DFT results

H-covered Si(001)-2×1 with rebonded SB steps, reaction BH3(g) + H* → BH2* + H2(g) (exchange with a surface group; the two bonds swap partners) at a surface Si atom that is rebonded to a step, slab model with a 4.73 nm² lateral cell; ωB97M-V//r2SCAN+rVV10 with a CCSD(T) cluster correction (remark: not checked against measurements); adsorption energy before reaction (negative if bound): -0.59 eV
otherwise H-covered Si(001)-2×1, reaction SnCl2(g) → SnCl2* (addition to dangling bonds; the Sn atom bridges the two sites) at the two atoms of one dimer (bare Ge and bare Ge), 2.36 nm² cell; HSE06-D3(BJ)//r2SCAN+rVV10 (remark: not checked against measurements; one of the step's bonds has already formed); reactant adsorption energy (negative if bound): -1.45 eV
a-Si3N4 surface at coverages of 4.3 nm⁻² for NH2 and 4.3 nm⁻² for NH, etch step (*N)3Si(NH2) + HF(g) → (*N)2SiF(NH2) + *NH (HF breaking the Si-N back bond), Si site, reactant r(Si-N) = 1.72, 1.75, 1.77, 1.77 Å, rupture of the 1.77 Å bond, A_cell = 1.16 nm²; rev-vdW-DF2//r2SCAN+rVV10 (remark: not checked against measurements; one patch of a glass that a learned potential made; one site of one small amorphous model; the surface is metastable, as it has a lower form); reactant adsorption energy (negative if bound): -0.97 eV
SiO2(101) surface (α-cristobalite) bearing 4.9 OH/nm² as single silanols, reaction O-AlMe2* + H → O-AlMe* + CH4 (ligand's removal by a hydrogen atom; following O-H* + AlMe3 → O-AlMe2* + CH4; the grafted Al is bonded to one O and one OH of the surface), slab model with a 1.63 nm² lateral cell; rev-vdW-DF2//r2SCAN+rVV10 (remark: not checked against measurements); adsorption energy before reaction (negative if bound): -0.10 eV; ΔE_rxn from the separated reactants to the separated products: -1.12 eV; reaction energy ΔE, separated reactants → adsorbed products (before desorption): -1.31 eV; energy required to desorb the gaseous product: 0.19 eV
H/Ge(001)-(2×1), H-covered everywhere but the reaction site, reaction SiH2I2(g) → SiH2I* + I* (dissociative adsorption) at the two atoms of one dimer (bare Ge and bare Ge), slab model with a 2.56 nm² lateral cell; r2SCAN+rVV10 (remark: not checked against measurements); adsorption energy before reaction (negative if bound): -0.66 eV; energy of reaction, from isolated reactants to product: -2.16 eV
clean m-HfO2(-111), etch step *HfCl + HCl(g) → *HfCl-Cl + H (on 1 O) (HCl splitting its H-Cl bond; once the site has reacted with 1 HCl), periodic surface cell, 1.31 nm² in area; HSE06-D3(BJ)//r2SCAN+rVV10 (remark: not checked against measurements); adsorption energy before reaction (negative if bound): -0.77 eV
GaN(0001), with OH on three in four of the top Ga atoms and H2O on the rest, reaction O-H* + Hf(NMe2)4 → O-Hf(NMe2)3* + HNMe2 (first ligand exchange), slab model with a 1.05 nm² lateral cell; HSE06-D3(BJ)//r2SCAN+rVV10 (remark: not checked against measurements; the polar slab has an unscreened field); adsorption energy before reaction (negative if bound): -1.09 eV
uncovered AlN (10-10) crystal face, etch step PF3(g) → F (on 1 Al) + PF2 (on 1 Al and 1 N) (PF3 breaking its P-F bond), simulation box with 0.93 nm² in-plane area; HSE06-D3(BJ)//r2SCAN+rVV10 (remark: not checked against measurements); reactant adsorption energy (negative if bound): -0.98 eV; ΔE_rxn from isolated reactants to product: -3.65 eV
otherwise H-terminated 4H-SiC(000-1) with bilayer steps, reaction C3H8(g) → CH(CH3)2* + H* (dissociative adsorption; CH(CH3)2 goes to the Si atom and H to the C atom) at an atom of a step's edge and a top atom bonded to it (bare Si and bare C), slab model with a 2.62 nm² lateral cell; ωB97M-V//r2SCAN+rVV10 (remark: not checked against measurements); adsorption energy before reaction (negative if bound): -0.45 eV; energy of reaction, from isolated reactants to product: -2.43 eV
F-terminated wurtzite ZnO(10-10) with 11.9 F/nm², ligand transfer F* + Hhfac → hfac* + HF, which hands hfac to a top Zn atom (originally bonded to 4 F and 1 O), periodic surface cell, 1.34 nm² in area; r2SCAN+rVV10 (remark: not checked against measurements; the surface is metastable, as it has a lower form); adsorption energy before reaction (negative if bound): -0.98 eV; ΔE_rxn (separated reactants → separated products): -0.37 eV; reaction energy before product desorption, relative to the separated reactants: -0.81 eV; E_des(product): 0.44 eV
bare Rh(111), reaction N2H4 → NH2* + NH2* (dissociative adsorption), 0.99 nm² cell; RPBE//r2SCAN+rVV10 (remark: not checked against measurements; its electronic state is in doubt; r2SCAN+rVV10's magnetism here may be an artefact); adsorption energy before reaction (negative if bound): -0.57 eV; energy of reaction, from isolated reactants to product: -1.78 eV
(0001)-oriented α-Al2O3 with a hydroxylated surface, 15.3 bridge-bonded OH per nm², reaction O-H* + AlH3(NEtMe2) → O-AlH2(NEtMe2)* + H2 (first ligand exchange), slab model with a 1.37 nm² lateral cell; HSE06-D3(BJ)//r2SCAN+rVV10 (remark: not checked against measurements); adsorption energy before reaction (negative if bound): -1.25 eV; ΔE_rxn from the separated reactants to the separated products: -1.34 eV; reaction energy ΔE, separated reactants → separated products, at the most favorable site found: -1.91 eV; reaction energy ΔE, separated reactants → adsorbed products (before desorption): -1.46 eV; energy required to desorb the gaseous product: 0.12 eV